B6As5Sb (space group Pm), -1% (100) biaxial strain
functional: PBEsol
mean electron mass: 0.30 m_e

C6H3I2NO3 (space group P-1)
functional: N12-SX
mean electron mass: 3.92 m_e

monoclinic aluminum niobate (space group C2/m)
functional: AM05
remark: doubtful
mean electron mass: 1.28 m_e

SrHfSb2O8 (space group P-3), in the SrHfP2O8 lattice
functional: LDA
mean electron mass: 0.40 m_e

kesterite Cu2ZnSiS4 (space group I-4), on the lattice of Cu2ZnGeS4
functional: r²SCAN+D3(BJ)
mean electron mass: 0.23 m_e

ordered Sn0.5Si2.5N4 (space group Pm), [010], [001] shear strain component = +4.5%
functional: PBEsol
mean electron mass: 0.51 m_e

AgAl3P2Se2 (space group P-4m2), in the AgAl3As2Se2 lattice
functional: r²SCAN+D4
mean electron mass: 0.42 m_e

BeCd2Se2Te (space group P3m1), in the BeZn2Se2Te lattice
functional: r2SCAN
mean electron mass: 0.16 m_e

CsRb2Au3Sb2 (space group R-3m)
functional: PBEsol
mean electron mass: 0.26 m_e

Na2InBiI6 (space group R3), +1% (0001) biaxial strain
functional: mBEEF
mean electron mass: 0.94 m_e

MgCd3Zn2Se6 (space group Cm)
functional: PBEsol+D3(BJ)
mean electron mass: 0.09 m_e

C10H6Cl2N2S2 (space group P-1), at a pressure of 2 GPa
functional: r²SCAN+D3(BJ)
mean electron mass: 0.80 m_e

ordered GaTe0.5Se0.5 (space group P3m1), P3m1-ordered, unlike-pair fraction 33%
functional: r²SCAN+D3(BJ)
mean electron mass: 0.15 m_e

Al7P6Sb (space group Cm), +1.5% uniaxial strain parallel to [010]
functional: BEEF-vdW
mean electron mass: 0.36 m_e

Al4AsP3S8Se8 (space group C2)
functional: r2SCAN
mean electron mass: 0.86 m_e

In2CS (space group P-4m2)
functional: rMGGAC
mean electron mass: 0.27 m_e

Na2SO3 (space group P21/c)
functional: r2SCAN
mean electron mass: 1.98 m_e

AgGaSe2O8 (space group C2/m)
functional: TPSS
mean electron mass: 0.42 m_e

actinium oxide (space group P-3m1), -2% (0001) biaxial strain
functional: HSE06
mean electron mass: 0.31 m_e

Ba2Si3O8 (space group P21), +1.5% biaxial strain in the (001) plane
functional: r²SCAN+D3(BJ)-ATM
mean electron mass: 0.47 m_e

RhBiTe (space group P213), at 3 GPa
functional: r2SCAN
remark: doubtful: the gap is so narrow that the bands may be inverted
mean electron mass: 0.96 m_e

ordered CdSnSb1.5P0.5 (space group C2)
functional: HSE06
mean electron mass: 0.03 m_e

InSiTe3, isolated sheet, biaxially strained in plane by +1.5%
functional: HSEsol
mean electron mass: 0.33 m_e

C2H4N2Se2 (space group P2_1/c)
functional: LDA
mean electron mass: 1.09 m_e

LaInS2 (space group R-3m)
functional: r2SCAN
mean electron mass: 1.72 m_e

SnSi5C6 (space group R3)
functional: GFN1-xTB (tight binding)
mean electron mass: 0.62 m_e

C22H10Cl4N2 (space group P-1), at a pressure of 4 GPa
functional: PBEsol+D3(BJ)
mean electron mass: 1.27 m_e

SrPbMgH6 (space group P3m1)
functional: WC
mean electron mass: 0.29 m_e

C4H4N6Te5 (space group P2_1/c)
functional: LDA
mean electron mass: 1.39 m_e

ordered Hf0.25Zr0.75Se3 (space group Cm), -1.5% uniaxial strain parallel to [010]
functional: r2SCAN
mean electron mass: 0.44 m_e

CsRbMgH4 (space group Cmcm)
functional: r2SCAN
mean electron mass: 0.53 m_e

Cs2HgSe2 (space group C2/m), +2.4% (001) biaxial strain
functional: PBEsol
mean electron mass: 0.37 m_e